Computed values

optB88-vdW//rev-vdW-DF2 run on the reaction TaF* → Ta* + F* on Al-terminated Al3Ta(110) precovered with 8.6 F per nm², 1.4 nm² cell (remark: the same calculation in rev-vdW-DF2 missed its lab check on clean surfaces' barriers; the surface itself rearranges; the layer rearranges into a higher form than its reference, and a lower one may exist; the barrier may be too high, as the path starts above the reactants' lowest state; the saddle has no imaginary mode on a rigid slab) finished: activation barrier relative to the adsorbed reactant = 2.10 eV
HISS run on interstitial O atom in the vicinity of the a-HfO2/a-SiO2 interface, 4.0 Å from interface 1 in a-SiO2, bonded to 2 O for q = +2 and to 3 Hf for q = -2, EF at the VBM of a-HfO2, relative to O2 molecules (remark: one site in one model; the defect moves or rebonds away from this site; not converged with the cell's size; its depth differs with its charge; not checked against measurements) finished: formation energy, charge state -2 = 5.70 eV
r2SCAN + one-dimensional multiphonon theory with HSE06 coupling run on rutile GeO2, Mo_Ge defect, μ_tot(q = +1) = 1 μB, μ_tot(q = 0) = 2 μB (remark: other routes probably dominate; depends on where the coupling is taken; such values missed their lab check badly, and real capture can be far faster) finished: hole trapping cross-section at 300 K, direct multiphonon mechanism, trap charge 0 before capture = 1e-20 cm²
rev-vdW-DF2 run on hydroxylated α-Al2O3(1-102), with 4.1 terminal OH and 4.1 bridging OH per nm², ordered monolayer of the aminosilane C14H16F17NSi (O-H* + R-SiMe2(NMe2) → O-SiMe2R* + HNMe2, R = 1H,1H,2H,2H-perfluorodecyl), 2.74 molecules per nm², 2 per cell (remark: not checked against measurements) finished: reaction energy per molecule relative to the uncoated surface and gas-phase molecules (negative = favorable) = -1.40 eV, monolayer formation energy per unit area from the uncoated surface and the gas (negative if favourable) = -3.8 eV/nm²